Computed values

crystal & symmetry & system & method & relative enthalpy ΔH vs. the P4/mmm polymorph [meV/atom] \\
\hline
ordered MgZr0.5Ti0.5O3 & P4/mmm & at 5 GPa, relaxed from the Cmmm structure & rigid-ion Morse (force field) & 0.000 \\